Calculated properties

PBEsol ΔSCF on r²SCAN+rVV10 geometries run on bare (0001)-oriented cobalt surface, S atom (in CH3O2S; bonded to 2 O and C, and to Co of the surface) of reacted MeSO3H (split into CH3O2S (on Co) and OH (on Co)), adsorbate coverage of 1.19 per nm² (remark: not checked against measurements; other products may be lower) finished: core-level S 2p3/2 binding-energy shift (relative to S bonded to 3 O and C in gaseous MeSO3H, after adding the adsorbate-free surface's work function) = -3.46 eV
r²SCAN ΔSCF on r²SCAN+rVV10 geometries run on Mo(110)-(2×1)-O (θ = 1/2, 3-fold hollow sites), Br atom (bonded to Hf, and to Mo of the surface) of intact adsorbed HfBr4, adsorbate coverage of 0.89 per nm² (remark: its lab check passed, but had no case like this; partly dissociated, with a bond stretched by over 18%) finished: core-level Br 3d5/2 binding energy (from the Fermi level, calibrated to one measured line) = 69.15 eV
r2SCAN run on amorphous InGaZnO4, O atom (bonded to 1 In, 2 Ga and 1 Zn; 2.68 Å from the defect) at an O vacancy holding one H (charge +1; as H on metal; the missing O was bonded to 1 In, 1 Ga and 1 Zn; nearest metals Zn at 2.0 Å, Ga at 2.0 Å, In at 2.5 Å, Ga at 2.7 Å and Ga at 3.1 Å) (remark: such values missed their lab check; a learned potential made the glass) finished: quadrupole coupling C_Q of ¹⁷O = -1.63 MHz, field-gradient asymmetry η = 0.87
LAK on r²SCAN geometries run on amorphous phase of In-Ga-Zn-O with 1:3:2 cation stoichiometry, Ga atom (bonded to 4 O; 3.88 Å from the defect) at interstitial H (charge +1; as a hydroxyl; nearest metals Ga at 2.5 Å, Zn at 2.7 Å, In at 2.8 Å, Ga at 3.4 Å and Ga at 3.4 Å) (remark: such values missed their lab check; a learned potential made the glass) finished: quadrupole coupling C_Q of ⁷¹Ga = 15.0 MHz
harmonic transition-state theory on RPBE//rev-vdW-DF2 run on reaction TaCl₂* + H* → TaCl* + HCl* on Al-terminated Al₃Ta(110) (remark: only an estimate, as no saddle converged) finished: log10 of the forward rate constant in s⁻¹ (200 °C, per site at unit coverages) = -5.0, log10 of the forward rate constant in s⁻¹ (300 °C, per site at unit coverages) = -1.6, log10 of the forward rate constant in s⁻¹ (400 °C, per site at unit coverages) = 0.7, log10 of the backward rate constant in s⁻¹ (300 °C, per site at unit coverages) = 9.6
RPBE run on Sc at the Σ5 (310)[001] symmetric tilt grain boundary of Cu (fcc), with 1.24 solute atoms per square nanometre (remark: the same calculation in r2SCAN missed its lab check) finished: segregation energy from its most stable site in bulk Cu (negative if bound) (most stable site) = -1.22 eV
harmonic transition-state theory on rev-vdW-DF2 run on dissociation of adsorbed AlH(CH₃)Cl into adsorbed Al(CH₃)Cl and H on the Al/Ir-terminated IrAl(110) surface (remark: this method missed its lab check on barriers; a bond is so stretched that an adsorbate may be little more than its pieces; no saddle was found on the path) finished: log10 of the forward rate constant in s⁻¹ (200 °C) = 11.5, log10 of the forward rate constant in s⁻¹ (300 °C) = 11.9, log10 of the forward rate constant in s⁻¹ (400 °C) = 12.2
ωB97M-V/SMD//B3LYP-D4 run on the aqueous oxidation of the Ge-Si bond of GeH2(SiH3)-SiH3 (a cluster model of SiGe) by ClO⁻, 3 further explicit waters, etchant at 1 mol/L, one-step oxidation (remark: this method missed its lab check; ωB97M-V's barriers for Ge and SiGe are far above those from measured etch rates) finished: Gibbs energy barrier at 25 °C (largest rise from the reactants or any minimum reached first) = 57.2 kJ/mol, log10 of the Eyring rate per bond in s⁻¹ (25 °C, 1 mol/L of etchant) = 2.8, log10 of the second-order Eyring rate constant per bond in L mol⁻¹ s⁻¹ (25 °C, dilute limit) = 2.8
LAK on r²SCAN geometries run on In2O3 (Ia-3) with F on 2.08% of the O sites (9.5×10²⁰ cm⁻³), periodic array of neutral dopants, at the undoped r2SCAN lattice, no spin-orbit coupling (remark: not checked against measurements) finished: Fermi level above the conduction band edge (undoped host with as many electrons in jellium) = 1.174 eV
r²SCAN molecular dynamics run on initially bare monoclinic HfO2(-111), then modified (O replaced by 2 Br: 3.1 per nm²), recoil ejection of Br from the surface, T = 0 K, cell area A = 1.31 nm², E_recoil = 4.961 eV, outward and ⊥ surface, outermost Br bound to 1 surface Hf, single trajectory (remark: the fragment may still share charge with the slab where its flight was stopped) finished: force pulling the Br back (at 15.94 fs) = 1.81 eV/Å, force pulling the Br back (at 33.5 fs) = 1.51 eV/Å, force pulling the Br back (at 51.5 fs) = 1.16 eV/Å, force pulling the Br back (at 72.5 fs) = 0.79 eV/Å, force pulling the Br back (at 93.49 fs) = 0.53 eV/Å
r²SCAN-D4//PBE0-D3(BJ) run on gas-phase reaction ZnEtCl → ZnEt + Cl finished: bond dissociation enthalpy at 298 K = 449.5 kJ/mol
LDA run on wurtzite GaN with 33.3% Lu on the cation sublattice, (0001) growth plane, +3% biaxial strain, one quasi-random Ga₃₂Lu₁₆N₄₈ simulation cell, free of domain walls (remark: not checked against measurements) finished: elastic constant C11 = 240 GPa, elastic constant C12 = 117 GPa, elastic constant C13 = 114 GPa, elastic constant C33 = 188 GPa, elastic constant C44 = 83 GPa
PBEsol (partly with r²SCAN force constants) + T-matrix and Boltzmann transport run on InP, substitutional Sb on the P site, defect conc. 1E20/cm³, charge 0 (remark: the same calculation in r2SCAN missed its lab check) finished: mean phonon-defect scattering rate from the mass change alone (0.5 THz) = 0.040 ns⁻¹, mean phonon-defect scattering rate from the mass change alone (1 THz) = 1.2 ns⁻¹, mean phonon-defect scattering rate from the mass change alone (1.5 THz) = 20 ns⁻¹, mean phonon-defect scattering rate from the mass change alone (2 THz) = 11 ns⁻¹, mean phonon-defect scattering rate from the mass change alone (3 THz) = 2.0 ns⁻¹
r2SCAN run on YAuIn in P-62m, DFT-r2SCAN optimised crystal structure finished: product ρλ of resistivity and mean free path (constant mean free path, along a) = 66.6 ×10⁻¹⁶ Ω m², product ρλ of resistivity and mean free path (constant mean free path, along c) = 10.7 ×10⁻¹⁶ Ω m², product ρλ of resistivity and mean free path (constant mean free path, from the conductivity's mean over directions) = 24.3 ×10⁻¹⁶ Ω m²
r²SCAN+rVV10 on r²SCAN geometries run on interstitially incorporated Co in amorphous Si₂N₂O, EF = Eg/2 above the VBM (remark: not checked against measurements; a learned potential made the glass; the guest binds to a flaw of the glass in some cells) finished: most stable charge state = 0.00 e
r²SCAN+rVV10 run on polar orthorhombic (Pca21) ZrO2 with Ce on 6.25% of the cation sites, (111) film at +3% biaxial strain, one quasi-random Zr30Ce2O64 cell (remark: not checked against measurements) finished: lattice constant a = 5.357 Å, lattice constant b = 5.156 Å, lattice constant c = 5.159 Å
harmonic transition-state theory on RPBE//rev-vdW-DF2 run on reaction Ru(acac)3* → Ru(CH3C(O)CHC(CH2)O)(acac)2* + H* on Ru(0001) precovered with 0.6 acac per nm², 1.59 nm² cell, acac: acetylacetonate (remark: may be too fast, as any rise to the separated fragments isn't counted; the reactant is unbound in this method, so this means little) finished: log10 of the forward rate constant in s⁻¹ (200 °C) = 12.0, log10 of the forward rate constant in s⁻¹ (300 °C) = 12.2, log10 of the forward rate constant in s⁻¹ (400 °C) = 12.3
r²SCAN-D4//PBE0-D3(BJ) run on the gas-phase reaction N2H4 → NHNH + H2 (remark: not checked against measurements) finished: reaction enthalpy at 298 K = 114.7 kJ/mol
r²SCAN+rVV10 run on zinc blende Al0.75Sc0.25N with Zn on 2.08% of the cation sites and Si on 2.08% of the cation sites, stress-free, one quasi-random Al34Sc12SiZnN48 cell (remark: not checked against measurements) finished: lattice constant a = 4.489 Å
RPBE//rev-vdW-DF2 run on CH3CHCHC adsorbed on Rh(211) (remark: the same calculation in rev-vdW-DF2 missed its lab check) finished: formation energy (against CH4(g) and H2(g)) = 4.00 eV
ωB97M-V//PBE0-D3(BJ) run on gaseous GeCl finished: ground-state spin multiplicity = 2
LDA run on Hf₀.₅Zr₀.₅O₂ in the tetragonal P42/nmc structure with Lu replacing 6.25% of the cations, charge-balanced by vacancies on 1.56% of the O sites, 0 GPa, Hf₁₅Zr₁₅Lu₂O₆₃ quasirandom supercell, single configuration (remark: not checked against measurements) finished: shortest edge of the pseudocubic cell = 5.027 Å, middle edge of the pseudocubic cell = 5.034 Å, longest edge of the pseudocubic cell = 5.086 Å
B2GP-PLYP-D3(BJ)//ωB97X-D3(BJ) run on dissociation of InCl₂(NH₃) into InCl(NH₃) and Cl in the gas phase (remark: not checked against measurements) finished: bond dissociation energy at 0 K = 2.19 eV
r²SCAN+rVV10 run on Si(100)-(2×1):Cl with one Cl per dimer atom, reaction SiHCl3 → SiHCl2* + Cl* (opening one of the surface's Si-Si bonds), 1.18 nm² periodic slab model (remark: not checked against measurements) finished: reaction energy (from the separated reactants to the adsorbed products) = 1.79 eV